Calculated properties

Calculations on the reaction [C6H13S]* + Hf(NMe2)4 → NMe2* + [C6H13S]Hf(NMe2)3 (Hf(NMe2)4 = tetrakis(dimethylamido)hafnium) at a full inhibitor layer of hexanethiol (bound by HexSH + OH* → C6H13S* + H2O; 4.2 per nm²) on amorphous HfO2 with 6.7×10¹⁴ OH/cm² (1.19 nm² cell) with r2SCAN+rVV10 (remark: not checked against measurements; from a constrained structure, not a true saddle; one patch of a glass that a learned potential made; the constraint may raise the top; the products lie above the transition state) yield a transition-state energy (relative to the separated reactants) of 1.25 eV.
Calculations on an O atom (neighbours Ga at 1.90 Å (which has 5 O), Zn at 2.03 Å (5 O), In at 2.11 Å (3 O), Ga at 2.30 Å (5 O); 4.08 Å from the defect) at an O vacancy holding one H (charge 0; as H on metal; the missing O was bonded to 2 In, 1 Ga and 1 Zn; nearest metals Zn at 1.6 Å, In at 2.1 Å, In at 2.7 Å, Ga at 3.2 Å and Zn at 3.5 Å) in amorphous InGaZnO4 with a low mass density of 5.53 g cm⁻³ with LAK on r2SCAN geometries (remark: not checked against measurements; a learned potential made the glass; this form is never the stable one in HSE06) yield an isotropic ¹⁷O hyperfine coupling of -28.1 MHz, a principal ¹⁷O hyperfine value (smallest in size) of -16.9 MHz, a principal ¹⁷O hyperfine value (middle in size) of -17.1 MHz and a principal ¹⁷O hyperfine value (largest in size) of -50.3 MHz.
Calculations on adsorbed MoOCl4 on the clean (001) surface of C54-TiSi2 (coverage 0.64 per nm², intact) with r2SCAN+rVV10 (remark: partly dissociated, with a bond stretched by over 18%; the thin slab distorts; the surface is metastable, as it has a lower form; at best metastable, as a reacted form is lower in r2SCAN+rVV10) yield a net Bader charge on the adsorbate of -2.09 e, a work function change on adsorption of 1.41 eV and a magnitude of the adsorbate's Hirshfeld spin moment of 1.02 μB.
With r2SCAN-D4/SMD//B3LYP-D4, we obtain for wet-chemical Si-H bond oxidation by aqueous Br2 in a SiH(SiH3)2-H cluster representing silicon (3 further explicit waters, etchant at 1 mol/L, one-step oxidation) (remark: this method missed its lab check) a Gibbs energy of the reactant complex relative to the separated reactants (25 °C) of 28.5 kJ/mol and a Gibbs energy of the product complex relative to the separated reactants (25 °C) of -214.8 kJ/mol.
With DD-r2SCAN, we obtain for Ir_{i} in 4H-silicon carbide (net spin 1 μB at charge +2 and 0 μB at charge +1, in a metastable form at charge +2) (remark: one charge is never the lowest (negative U); such values missed their lab check) a relaxation energy (charge +2, from the geometry of charge +1) of 0.41 eV, a Huang Rhys factor (charge +2, from the geometry of charge +1) of 11, an effective phonon energy (charge +2, along the +2/+1 configuration coordinate) of 30 meV, a relaxation energy (charge +1, from the geometry of charge +2) of 0.47 eV, a Huang Rhys factor (charge +1, from the geometry of charge +2) of 11 and an effective phonon energy (charge +1, along the +2/+1 configuration coordinate) of 36 meV.
Calculations on PCl3 on an amorphous Al2O3 film surface with [OH] = 7.2 nm⁻² (coverage 0.90 per nm², intact) with RPBE-D3//r2SCAN+rVV10 (remark: not checked against measurements; one small patch, and a learned potential made the glass; the surface is metastable, as it has a lower form; at best metastable, as a reacted form is lower in r2SCAN+rVV10) yield an adsorption energy (negative if bound) of -0.66 eV.
Calculations on iPrOH adsorbed on bare Ru(0001) (coverage 0.99 per nm², intact) with vdW-DF2 yield a shortest bond from adsorbate O to surface Ru of 2.37 Å.
Calculations on the Li_{i}-Ga_{Si} associate in diamond cubic silicon (in its lowest form at each charge) with DD-r2SCAN yield a relaxation volume (charge 0) of 8.4 Å³, a slope of the formation energy with tensile biaxial strain in the (001) plane (charge 0) of -66 meV/%, a slope of the formation energy with tensile strain under uniaxial stress along [110] (charge 0, minimum over orientations) of -33 meV/% and a slope of the formation energy with tensile strain under uniaxial stress along [110] (charge 0, maximum over orientations) of -28 meV/%.
With PBEsol on r2SCAN geometries, we obtain for Mg migration by the vacancy mechanism in WC (P-6m2) (on W's site, paired with a vacancy of W, rich limits set by the pure elements or spontaneous vacancies, ignoring other compounds) (remark: the same calculation in r2SCAN missed its lab check; may not be converged with the cell's size; diffusion in real samples may be far faster) an activation energy of diffusion with equilibrium vacancies (W-rich) of 9.54 eV and an activation energy of diffusion with equilibrium vacancies (C-rich) of 9.05 eV.
With HSE06-D3(BJ)//r2SCAN+rVV10, we obtain for the reaction N-Si(SiCl3)Cl2* + H → N-Si(SiCl3)Cl* + HCl (ligand's removal by a hydrogen atom; following N-H* + Si2Cl6 → N-Si(SiCl3)Cl2* + HCl; the grafted Si is bonded to one NH of the surface; SiCl3 = trichlorosilyl) on β-Si3N4(0001) surface with 6.0 NH2/nm² and 6.0 NH/nm² (1.50 nm² cell) (remark: not checked against measurements) an activation barrier (from the adsorbed state) of 0.59 eV, a transition-state energy (relative to the separated reactants) of 0.57 eV, a reverse barrier (from the adsorbed products) of 0.61 eV and an overall barrier (largest rise from any state to a later one, desorption included) of 0.59 eV.
Calculations on the etch step (*O)3Sn(OH) + HCl(g) → (*O)3SnCl + H2O(g) (HCl replacing OH; Sn in place of the reacting Si atom) on hydroxylated α-cristobalite SiO2(101) (4.9 OH/nm², single silanols) (1.63 nm² cell) with r2SCAN+rVV10 (remark: the saddle covers only a later part of the step) yield a Sn-Cl distance at the transition state (a bond that the reaction forms) of 2.31 Å, a O-H distance at the transition state (a bond that the reaction forms) of 0.96 Å, a Cl-H distance at the transition state (a bond that the reaction breaks) of 2.36 Å and a Sn-O distance at the transition state (a bond that the reaction breaks) of 3.30 Å.
With PBEsol + Boltzmann transport with a constant mean free path, we obtain for PdSr2 (Pnma) (r2SCAN structure, axes b < a < c) (remark: the same calculation in r2SCAN missed its lab check) an apparent carrier density from the size of the mean Hall coefficient at 295 K of 0.492 ×10²² cm⁻³ and a Hall mobility at 295 K per nm of mean free path of 3.04 cm²/(V s).
Calculations on the reaction HfCl4 → HfCl3* + Cl* at a full inhibitor layer of bis(dimethylamino)dimethylsilane (bound by SiMe2(NMe2)2 + H* → SiC4H12N* + C2H7N; 1.9 per nm²), less one molecule per cell, on disordered RuO2 layer on Ru(0001), with 3.8 OH per nm² (a model of ruthenium's native oxide) (1.57 nm² cell) with r2SCAN+rVV10 (remark: one patch of a glass that a learned potential made) yield a reacting Hf-Cl distance at the transition state of 2.79 Å, a reacting Hf-O distance at the transition state of 3.29 Å and a reacting Cl-Ru distance at the transition state of 3.32 Å.
With PBE0-D3(BJ)//ωB97X-D3(BJ), we obtain for the gas-phase dissociative ionization e⁻ + Ru(cod)(CO)3 → Ru(cod)(CO)2 + CO⁺ + 2 e⁻ (cod: 1,5-cyclooctadiene) (remark: not checked against measurements) a thermochemical threshold energy at 0 K of 15.51 eV.
With r2SCAN + defect scattering theory, we obtain for interstitial O in TaSi2 (P6222) (remark: not checked against measurements) a residual resistivity in the dilute limit (averaged over directions) of 38.2 μΩ cm per at.%, a residual resistivity in the dilute limit (along a) of 43.6 μΩ cm per at.% and a residual resistivity in the dilute limit (along c) of 27.6 μΩ cm per at.%.
With HSE06 hybrid DFT, we obtain for the P21/c monoclinic phase of Hf0.5Zr0.5O2 with La dopants on 6.25% of cation sites and Ta co-dopants on 6.25% (stress-free, one quasi-random Hf14Zr14La2Ta2O64 cell) a mean static permittivity (at fixed strain) of 20.0, a lowest principal static permittivity (at fixed strain) of 16.5, a middle principal static permittivity (at fixed strain) of 20.6 and a highest principal static permittivity (at fixed strain) of 22.8.
Calculations on gaseous MoOCl (name: chlorooxomolybdenum) with B2GP-PLYP-D3(BJ)//ωB97X-D3(BJ) (remark: not checked against measurements; a ground state's spin is unsure) yield an adiabatic electron affinity of 1.45 eV and an anion vertical detachment energy of 1.47 eV.
Calculations on the reaction Al(C2H5)* + 2 F* → AlF2(C2H5)(g) at the added Al atom (originally bonded to 5 F) on α-AlF3(01-12) with one added AlF3 unit (1.92 nm² cell) with ωB97M-V//r2SCAN+rVV10 (remark: not checked against measurements) yield a desorption energy of the etch product of 3.26 eV.
Calculations on acac_ad + H2O2_ad → Hacac_ad + OOH_ad on the (111) surface of Rh (Hacac: acetylacetone (enol), acac: acetylacetonate) with rev-vdW-DF2 (remark: not checked against measurements; a bond is so stretched that an adsorbate may be little more than its pieces) yield a reaction energy (each species adsorbed separately) of -0.15 eV.
Calculations on the reaction [C4H9S]* + HfCl4 → Cl* + [C4H9S]HfCl3 at a full inhibitor layer of butanethiol (bound by BuSH → C4H9S* + H*; 4.4 per nm²), less one molecule per cell, on bare NiSi(010) surface, indexed in Pnma with b as the shortest axis (1.13 nm² cell, gas at 10 Pa) with transition-state theory on rev-vdW-DF2//r2SCAN+rVV10 (remark: not checked against measurements; from a constrained structure, not a true saddle; the reference layer relaxed to a lower form; the separated products may be too high; the slab has a lower form; with estimated vibrations) yield a log10 of the net rate per site in s⁻¹, ignoring competing reactions (150 °C) of -5.6, a log10 of the net rate per site in s⁻¹, ignoring competing reactions (250 °C) of -3.3 and a log10 of the net rate per site in s⁻¹, ignoring competing reactions (350 °C) of -1.8.
With DFT (PBEsol), we obtain for Pca2₁ ZrO2 with 18.8% Bi on cation sites, compensated by vacancies on 4.69% of O sites (stress-free, one quasi-random Zr26Bi6O61 cell) (remark: not checked against measurements; a more distorted form of the stress-free polar phase is lower; uncertain, as one strain is very soft) a Hill bulk modulus of 148 GPa and a Hill shear modulus of 54 GPa.
With CCSD(T)//ωB97X-D3(BJ), we obtain for gaseous SnMe2Br2 (name: dibromodimethyltin) (remark: not checked against measurements) a vertical ionization energy of 10.06 eV, an adiabatic ionization energy of 9.52 eV, an adiabatic electron affinity of 1.29 eV and an anion vertical detachment energy of 2.78 eV.
Calculations on breaking of the Ga–N bond in the GaN model compound Ga(OH)2(H2O)-NHGa(OH)2(H2O) by the HO2⁻ ion (its O–O bond remaining unbroken) under aqueous conditions (3 further explicit waters, etchant at 1 mol/L, a path on which the metal first binds the new group) with ωB97M-V/C-PCM//B3LYP-D4 (remark: this method missed its lab check; the change with temperature is unreliable; the metal has fewer neighbors than in many solids, so may react far more easily than its film; the metal may hold too few waters; ωB97M-V's barriers on metals are below measured ones; forms with a further bridge, which can be much lower, were left out) yield a log10 of the Eyring rate per bond in s⁻¹ (80 °C, 1 mol/L of etchant) of 3.2.
With transition-state theory on optB88-vdW//r2SCAN+rVV10, we obtain for the reaction pyrrole → C4H4N* + H* (by C-H scission) on bare Cu(111) (0.88 nm² cell, gas at 10 Pa) (remark: r2SCAN+rVV10 missed its lab check on sticking probabilities; with estimated vibrations) a log10 of the rate constant of the reaction from the adsorbed state in s⁻¹ (250 °C) of -0.5.
Calculations on Sr-site-substituted SrTiO3 in the perovskite structure (3 Ba per 4 f.u.) (lowest arrangement found, (001) film clamped to the lattice of SrMoO3, space group Pm, pseudocubic axes a ≤ b, single domain at 0 K and fixed strain) with DFT (PBEsol) (remark: the same calculation in r2SCAN+rVV10 missed its lab check; functionals disagree over twofold along one direction; for one orientation of the dopants; the cell is polar, so this may be a frozen ferroelectric's response; omits the quantum motion that keeps real SrTiO3 non-polar) yield a mean static permittivity of 90.0, a static permittivity normal to the film of 54.8, a static permittivity along a of 108, a static permittivity along b of 108 and a static permittivity along c of 54.7.
Calculations on the gas-phase dissociative ionization e⁻ + SnMe3(SMe) → SnMe2(SMe) + CH3⁺ + 2 e⁻ with r2SCAN-D4//ωB97X-D3(BJ) (remark: not checked against measurements) yield a thermochemical threshold energy at 0 K of 12.72 eV.
With ωB97M-V/SMD//B3LYP-D4, we obtain for the first TS along the Si-N cleavage path for attack of H2SO4 on the silicon nitride model cluster SiF3-NHSiH3 (solvent: water) (3 further explicit waters, etchant at 1 mol/L, its parts already together, associative path; at this point: Si-O forms) a Si-N Wiberg bond order (bond to the leaving group) of 0.79, an intrinsic atomic orbital charge on the central Si of 2.01 e, an intrinsic atomic orbital charge on the leaving N of -1.19 e and a Si-O Wiberg bond order (forming bond) of 0.22.
Calculations on the aqueous cleavage of the Si-O bond of Si(OSiH3)2(CH3)-OSiH3 (a cluster model of a low-k organosilicate) by H2O2 (keeping its O-O bond) (3 further explicit waters, etchant at 1 mol/L, associative path) with r2SCAN-D4/SMD//B3LYP-D4 (remark: this method missed its lab check) yield a Gibbs energy of the reactant complex relative to the separated reactants (25 °C) of 29.4 kJ/mol, a Gibbs energy of the intermediate relative to the separated reactants (adduct, 25 °C) of 96.6 kJ/mol and a Gibbs energy of the product complex relative to the separated reactants (25 °C) of 43.1 kJ/mol.
With LAK, we obtain for CsCl-type LuPd (remark: not checked against measurements) a product ρλ of resistivity and mean free path (constant mean free path) of 8.39 ×10⁻¹⁶ Ω m².
With ωB97X-D3(BJ), we obtain for gaseous dmbd (name: 2,3-dimethyl-1,3-butadiene) a Hirshfeld charge on each CH2 group of -0.02 e, a Hirshfeld charge on each C atom that bears no H of -0.01 e and a Hirshfeld charge on each CH3 group of 0.03 e.
With ωB97M-V//ωB97X-D3(BJ), we obtain for the gas-phase dissociation AlCpCl2 → AlCl2 + Cp (remark: not checked against measurements) a bond dissociation energy at 0 K of 3.52 eV.
Calculations on Ru_{C} in zirconium carbide (Fm-3m) (rich limits set by the pure elements or spontaneous vacancies, ignoring other compounds) with RPBE on r2SCAN geometries (remark: not checked against measurements) yield a solution energy (Zr-rich, Ru from bulk Ru) of 5.19 eV and a solution energy (C-rich, Ru from bulk Ru) of 6.06 eV.